Calculated properties

crystal  symmetry  case  theory  remark  result
ZrB₂  P6/mmm  Ag diffusion by exchange with a vacancy, on the Zr sublattice, in a pair with one Zr vacancy  r2SCAN meta-GGA  not checked against measurements; activation energies built on it missed their lab check  migration barrier (within the (001) plane) 4.64 eV; upper bound on the migration barrier (in all three dimensions) 8.33 eV; top of the highest hop in which the guest moves (above the lowest guest-vacancy pair) 0.63 eV
diffusion of the pair of substitutional Mg and a vacancy on Si sites along the (211) twin boundary in C11b MoSi2  -  -  RPBE  not checked against measurements  migration barrier (along [1-20]) 1.93 eV; migration barrier (along [21-5]) 1.93 eV; migration barrier in the easiest direction minus the bulk's 1.15 eV
diffusion of the pair of substitutional O and a vacancy on N sites along the Σ11 (113)[1-10] symmetric tilt grain boundary in rock-salt TiN  -  -  r2SCAN meta-GGA  not checked against measurements  migration barrier (along [1-10]) 2.17 eV; migration barrier (along [33-2]) 2.83 eV; migration barrier in the easiest direction minus the bulk's -1.23 eV; migration barrier in the easiest direction minus the bulk's, plus the segregation energy -2.13 eV
Pd₂Si  P-62m  diffusion of interstitial Mo  PBEsol on r2SCAN geometries  not checked against measurements; a lower, disordered structure isn't counted; the whole cell distorts, so it may depend on the cell's size  migration barrier (within the (001) plane) 2.01 eV; solution energy at the highest saddle (against bulk Mo) 4.47 eV
RuTi  Pm-3m  Sn migration by the vacancy mechanism, on Ti's site, paired with a vacancy of Ti  PBEsol on r2SCAN geometries  not checked against measurements; an upper bound; activation energies built on it missed their lab check  migration barrier (in all three dimensions) 2.68 eV; top of the highest hop in which the guest moves (above the lowest guest-vacancy pair) 2.59 eV
IrAl  Pm-3m  Pd diffusion by exchange with a vacancy, on the Al sublattice, in a pair with one Al vacancy  r2SCAN meta-GGA  not checked against measurements; the ideal crystal is unstable in this method; activation energies built on it missed their lab check  migration barrier (in all three dimensions) 3.30 eV; top of the highest hop in which the guest moves (above the lowest guest-vacancy pair) 3.30 eV
NbSi₂  P6₂22  diffusion of interstitial Mg  r2SCAN meta-GGA  not checked against measurements  migration barrier (along [001]) 1.01 eV; migration barrier (in all three dimensions) 1.27 eV; solution energy at the highest saddle (against bulk Mg) 5.42 eV
Ti₂AlN  P6₃/mmc  Cd diffusion by exchange with a vacancy, on the Al sublattice, in a pair with one Al vacancy  RPBE on r2SCAN geometries  not checked against measurements; activation energies built on it missed their lab check  migration barrier (within the (001) plane) 0.69 eV; top of the highest hop in which the guest moves (above the lowest guest-vacancy pair) 0.60 eV